{"compound": "Ga4N3Sb", "space_group": "Pm", "method": "MS2", "remark": "doubtful: it includes the strain energy of another functional's geometry", "formation energy [eV/atom]": -0.10}
{"compound": "half-Heusler NbRuSb", "method": "revPBE0", "calculated VBM–CBM gap [eV]": 1.64}
{"compound": "AgPtRu₂", "space_group": "Pmmm", "method": "r2SCAN meta-GGA", "DOS within ~0.2 eV of EF [states/eV per atom]": 1.131, "average Fermi velocity [10⁵ m/s]": 3.412}
{"compound": "AlMoTiZn", "space_group": "Pmmm", "method": "DFT (PBEsol)", "volume per atom [A^3/atom]": 14.7}
{"compound": "HgSn₂Te₆Zn₃", "space_group": "P3m1", "method": "MACE-MPA-0 (machine-learned potential)", "remark": "without LO-TO splitting", "highest phonon wavenumber at q = 0 (without LO–TO splitting) [cm-1]": 168}
{"compound": "Pb₅Se₄Te", "space_group": "R3̄m", "system": "+1% biaxial strain in the (0001) plane", "method": "DFT (PBEsol)", "lowest zone-centre optic mode frequency (negative when imaginary) [cm-1]": 30.99}
{"compound": "Cl₆MnNaSc", "space_group": "P312", "method": "r2SCAN meta-GGA", "highest spin magnetic moment among all atomic sites [Bohr magnetons]": 4.565}
{"compound": "O₄Sc₅Y₃", "space_group": "C2", "method": "r2SCAN meta-GGA", "DOS within ~0.4 eV of EF [states/eV per atom]": 0.620, "maximum zone-centre vibrational frequency of the computational cell [cm-1]": 463.3, "energy of mixing ΔE_mix (reference states: Sc₂O and Y₂O, both in space group I41/amd) [meV atom⁻¹]": 47.67}
{"compound": "barium titanium sulfide (BaTiS₃)", "space_group": "R3̄c", "method": "DFT (PBEsol)", "formation energy [eV/atom]": -1.73}
{"compound": "AlHg₂LiSe₄", "space_group": "I4̄", "system": "+1% biaxial strain in the (110) plane", "method": "PET-MAD-S 1.6+D3(BJ) (machine-learned potential)", "strain energy per atom [meV atom⁻¹]": 1.382, "average in-plane normal stress (+ tensile, − compressive) [GPa]": 0.825}
{"compound": "CuSTeY", "space_group": "Cm", "method": "HSE06 hybrid DFT", "volume per atom [A^3/atom]": 24.4}
{"compound": "Ba3Mn2O8", "space_group": "R-3m", "method": "HISS", "calculated VBM–CBM gap [eV]": 4.26}
{"compound": "Pt₄S₂Se₅Te", "space_group": "P3m1", "system": "+1.5% biaxial strain in the (0001) plane", "method": "sX-LDA", "DOS within ~0.4 eV of EF [states/eV per atom]": 0.245}
{"compound": "O₈PbSrV₂", "space_group": "P3̄", "system": "on the lattice of SrGeV2O8", "method": "PBEsol+DMFT", "calculated VBM–CBM gap [eV]": 3.62}
{"compound": "GeSi₉Sn₂", "space_group": "P3m1", "system": "+1.2% uniaxial strain along [0001]", "method": "GFN1-xTB (tight binding)", "volume per atom [A^3/atom]": 23.7}
{"compound": "Ca₄N₄SSe", "space_group": "C2", "method": "DFT (PBEsol)", "volume per atom [A^3/atom]": 17.4}
{"compound": "As₂Ga₅P₂Sb", "space_group": "R3m", "system": "+0.5% biaxial strain in the (10-10) plane", "method": "r2SCAN meta-GGA", "strain energy per atom [meV atom⁻¹]": 0.581, "average in-plane normal stress (+ tensile, − compressive) [GPa]": 0.792}
{"compound": "SnO", "space_group": "Pmn21", "method": "rVV10", "calculated smallest direct gap [eV]": 2.036, "expt.": "SnO (P4/nmm): smallest direct gap 2.27 eV"}
{"compound": "C₂SnV₃", "space_group": "P6₃/mmc", "method": "MS0", "DOS within ~0.4 eV of EF [states/eV per atom]": 0.750}
{"compound": "LuSi", "space_group": "Cmcm", "method": "HSE06 hybrid DFT", "lowest zone-centre optic mode frequency (negative when imaginary) [cm-1]": 112.0}
{"compound": "chalcopyrite AgAlS2", "space_group": "I-42d", "method": "r2SCAN meta-GGA", "ρ_calc [g cm⁻³]": 3.891, "avg. NN distance rNN [Å]": 2.336, "a-axis lattice constant [Å]": 5.730, "c lattice constant [Å]": 10.34, "mean interatomic distance between aluminum and its 4 nearest neighbouring atoms [Å]": 2.259, "expt.": "density 3.94 g/cm³ (chalcopyrite), a = 5.707, c = 10.28 Å (chalcopyrite, 298 K)"}
{"compound": "FeGe2", "space_group": "I4/mcm", "method": "DFT-LDA", "net magnetization [μ_B/atom]": 0.36}
{"compound": "BaNi₂O₇Ti₂", "space_group": "I4/mmm", "method": "r2SCAN meta-GGA", "remark": "not the ground state", "formation energy [eV/atom]": -2.59}
{"compound": "Ba3SiS4O", "space_group": "R3m", "method": "r²SCAN+D3(BJ)-ATM", "mean electronic dielectric constant ε∞": 4.220, "long-wavelength index of refraction (isotropic average)": 2.054, "birefringence (ne − no)": -0.143}